Computed values

r²SCAN gives Mo2Y5S12 (No. 12) (remark: doubtful: a missing or small moment may come from starting with too little spin, or none) a near-Fermi-level density of states (DOS, window half-width ≈ 0.4 eV) of 0.317 states/eV per atom.
PBEsol predicts that a neutral As-on-Co antisite in CoNiAs (Pnma) (24-atom cell) has a near-Fermi-level density of states (DOS, window half-width ≈ 0.4 eV) of 0.685 states/eV per atom.
optB86b-vdW gives substitutional Pt on the Mo site (10-fold site) in Al4Mo (No. 8) (1/6 substitution) a near-Fermi-level density of states (DOS, window half-width ≈ 0.4 eV) of 0.298 states/eV per atom.
HSE06 predicts that Cu19Ag (No. 2) has a near-Fermi-level density of states (DOS, window half-width ≈ 0.4 eV) of 0.223 states/eV per atom.
GFN1-xTB (tight binding) gives a neutral S vacancy defect (4-fold site) in Zr5S8 (No. 166) (simulation box of 26 atoms) a near-Fermi-level density of states (DOS, window half-width ≈ 0.4 eV) of 2.082 states/eV per atom.
GFN1-xTB (tight binding) gives substitutional As on the S site (next to 2 Mo and 1 W) in MoTiW2S8 (No. 25) (1/32 substitution) a near-Fermi-level density of states (DOS, window half-width ≈ 0.4 eV) of 0.559 states/eV per atom.
r²SCAN gives Cd substituting for Au in AuAg2Sn (I-4m2) (1 in 8) a near-Fermi-level density of states (DOS, window half-width ≈ 0.4 eV) of 0.290 states/eV per atom.
r²SCAN predicts that substitutional Ni on the Co site (site 5 of 5) in Co9Fe (No. 187) (11.1% Ni-doped) (remark: doubtful: the cells may differ in a second way, such as a distortion that only some of them made, so their differences needn't come from the stated change) has a near-Fermi-level density of states (DOS, window half-width ≈ 0.4 eV) of 0.715 states/eV per atom and a spin polarization near EF of -64.20 %.
rVV10 predicts that NbWS3Te (Pmm2) has a near-Fermi-level density of states (DOS, window half-width ≈ 0.4 eV) of 0.489 states/eV per atom.
BEEF-vdW predicts that a neutral Cu vacancy defect in CuNi (No. 194) (simulation box of 36 atoms) has a near-Fermi-level density of states (DOS, window half-width ≈ 0.4 eV) of 1.211 states/eV per atom.
LDA predicts that Ta7HfC8 (No. 10) has a near-Fermi-level density of states (DOS, window half-width ≈ 0.4 eV) of 0.302 states/eV per atom.
HSE06 predicts that a neutral Au antisite on the Ag site in Cu2AgAu4 (No. 55) (simulation box of 28 atoms) has a near-Fermi-level density of states (DOS, window half-width ≈ 0.4 eV) of 0.257 states/eV per atom.
r²SCAN predicts that a neutral Nb vacancy defect (next to 6 Se) in WNbS2Se2 (No. 156) (simulation box of 48 atoms) has a near-Fermi-level density of states (DOS, window half-width ≈ 0.4 eV) of 0.290 states/eV per atom.
LDA predicts that Nb2Zr2CN (No. 99) has a near-Fermi-level density of states (DOS, window half-width ≈ 0.4 eV) of 0.745 states/eV per atom.
MS0 gives a neutral Mg vacancy defect (next to 12 Mg) in AlCuMg14 (No. 187) (simulation box of 48 atoms) a near-Fermi-level density of states (DOS, window half-width ≈ 0.4 eV) of 0.328 states/eV per atom.
BEEF-vdW gives InZnSr6 (No. 12) (remark: doubtful: the average over energy may be far from the value at the Fermi level itself, and can even change the other way) a near-Fermi-level density of states (DOS, window half-width ≈ 0.4 eV) of 0.969 states/eV per atom.